[r²SCAN] Rh₄BiSb₁₂ (Im3̄): n(Sb 5s) per atom summed over filled states = 1.7, centre of gravity of the occupied Sb 5s states with respect to the Fermi energy = -9.43 eV, n(Sb 5p) per atom summed over filled states = 3.2, centre of gravity of the occupied Sb 5p states with respect to the Fermi energy = -3.23 eV
[r2SCAN+rVV10] Cs₂LiInP₂ (Ibam): convex hull distance ΔE_hull = 0.0 meV atom⁻¹, E_coh = 2.81 eV per atom, ρ = 4.33 g/cm³
[HSE] Na₂SrPuSe₄ (P2/m): computed band-gap energy = 1.1 eV
[r2SCAN+U] UAmO₄ (R3̄m): magnetization M = 1.2 μB/atom
[r²SCAN] Sr3In4Sn2 (C2/m): dNN(In–In) = 2.88 Å, closest In–Sn contact distance = 2.94 Å, closest Sr–In contact distance = 3.31 Å, closest Sr–Sn contact distance = 3.38 Å
[r2SCAN+U] CsUO₃ (Pm3̄m): me* = 1.90 m₀
[r²SCAN] ScPtIn₂ (Cmcm): CIE 1976 lightness = 77, CIELAB a* = 1, colour coordinate b* = 0.00, CIELAB chroma = 1
[r2SCAN+rVV10] NaSr2InCl6 (R3): energy separation between the two highest valence bands = 1.69 eV
[r²SCAN] MgAg₈ (I4/mmm): E_form = -0.1 eV per atom
[r²SCAN] SrAg₂Zn₂ (I4/mmm): ε″ (interband, 3 eV) = 3.1, ε″ (interband, 5 eV) = 3.8
[r²SCAN] MnRh4ZnGa2 (P4/mmm): modulus of elasticity in shear = 91.3 GPa, E = 238 GPa, Poisson's coefficient ν = 0.30, ρ = 10.3 g/cm³, bulk modulus = 203 GPa, universal anisotropy index A^U = 0.34
[r²SCAN] SrCuGa₂Si (Imm2): n(Cu 3d) per atom summed over filled states = 9.7, centre of gravity of the occupied Cu 3d states with respect to the Fermi energy = -3.29 eV, n(Ga 4s) per atom summed over filled states = 1.1, centre of gravity of the occupied Ga 4s states with respect to the Fermi energy = -7.09 eV, n(Ga 4p) per atom summed over filled states = 2.5, centre of gravity of the occupied Ga 4p states with respect to the Fermi energy = -3.46 eV